First-principles data

- CsGaBr4 (cesium tetrabromogallate) (space group Pnma, orthorhombic), V_Br^{0} defect (site 1 of 3), 24-atom cell, from the pure elements: LDA (remark: doubtful: it includes the strain energy of another functional's geometry) defect formation energy 2.95 eV
- Mo6Nb5Ti (space group Immm, orthorhombic), V_Nb^{0} defect (site 3 of 3), 24-atom cell, from the pure elements: r²SCAN defect formation energy 4.57 eV